| Formula | Space group | Case | Theory | Remark | Result |
|---|---|---|---|---|---|
| ZnInGaO4 | R3m | Al on In's site | DD-RSH-CAM | this charge state isn't settled | nearest-neighbor Al-O distance (charge state +2) 1.82 Å; displacement of Al from the lattice site in charge state +2 0.29 Å; nearest-neighbor Al-O distance (charge state 0) 1.98 Å; displacement of Al from the lattice site in charge state 0 0.01 Å |
| ordered Hf0.5Zr0.5O2 | P21, #4 | Al_Zr, an ordered alloy | r2SCAN | - | nearest-neighbor Al-O distance (charge state +1) 1.84 Å; displacement of Al from the lattice site in charge state +1 0.45 Å |